W(110) (bare) against a-Si$_3$N$_4$ terminated by NH$_2$ at 4.3 per nm² and NH at 4.3 per nm², initial uptake of methoxo(methyl)bis(methylcyclopentadienyl)hafnium after the inhibitor 3-hexyne (100 Pa; a full layer wherever it stays), precursor pressure at the surface 10 Pa | transition-state theory on r²SCAN+rVV10 (no better than guessing on published processes) (remark: this method missed its lab check on sticking probabilities; first steps on ideal surfaces, not a film's selectivity; one patch of a glass that a learned potential made; the slab has a lower form; this approach missed its lab check on selectivity; uptake on W(110) is rough) | log10[uptake rate on W(110) / uptake rate on Si$_3$N$_4$] at 150 °C: -12.6 | log10[uptake rate on W(110) / uptake rate on Si$_3$N$_4$] at 250 °C: -10.0 | log10[uptake rate on W(110) / uptake rate on Si$_3$N$_4$] at 350 °C: -8.3